Simulation summary

formula	space group	functional	surface energy [J/m²]
triclinic MgSc2NbO5N (110)	P1	r2SCAN	1.45